DFT results

Q: What does LDA give for Ir$_2$Nb$_3$V$_3$ (space group R32) (remark: doubtful: it includes the strain energy of another functional's geometry)?
A: The formation energy is -0.41 eV per atom.

Q: What does r2SCAN give for Cd2Hg2ZnSe5 (space group Cm) (+1.5% biaxial strain in the (001) plane)?
A: The energy relative to the unstrained cell is 2.278 meV/atom and the mean in-plane stress, positive in tension is 0.874 GPa.

Task: estimate the PBEsol result for Ag$_2$AuZn (space group P4/mmm) (fixed AuCu$_2$Zn cell).
Answer: resistivity times mean free path, ρλ (in the basal plane) 7.968 10⁻¹⁶ Ω m² and resistivity times mean free path, ρλ (along c) 8.718 10⁻¹⁶ Ω m²

Q: What does LDA give for Sr3Ca5N4F4 (space group Cm) (remark: doubtful)?
A: The hole mass (harmonic mean over directions) is 1.818 m_e.